First-principles data

When Al4NiPdY2 [Amm2, No. 38] is calculated with AM05 (remark: doubtful: it includes the strain energy of another functional's geometry), the E_f is -0.71 eV atom⁻¹. When ZnCd3SeTe3 [R3m, No. 160] (under biaxial strain of -2.25% in the (10-10) plane) is calculated with SevenNet-0 (machine-learned potential), the average volume per atom is 32.3 Å^3/atom. When CrNi4 [I4/m] is calculated with BLYP, the DOS within ~0.2 eV of E_F is 1.403 states/eV per atom. We ran DFT-LDA on LaBr2I [R-3m] and found that its lowest Γ-point phonon frequency excluding acoustic modes (imaginary reported as negative) is 38.24 cm-1. When TaLi3O4 [C2/m, No. 12] (ε_biax = +2% in the (001) plane, all other strains zero) is calculated with GGA-PBEsol, the lowest Γ-point phonon frequency excluding acoustic modes (imaginary reported as negative) is 70.20 cm-1, the one-third of the trace of the high-frequency dielectric tensor is 3.975 and the zero-frequency electronic refractive index (directional average) is 1.994. We ran SOGGA on Ga2Ni4HfY [P-6m2, No. 187] and found that its E_f is -0.59 eV atom⁻¹. We ran GGA-PBEsol on Rb3TaTe2Po2 [Fmm2] and found that its E_f is -0.60 eV atom⁻¹. When PdPt3 [I4/mmm] is calculated with PBEsol+DMFT, the largest lasting magnetic moment of any d shell in the paramagnetic regime is 0.079 μB, the maximum equal-time d-shell moment is 0.788 μB and the effective mass enhancement is 1.027.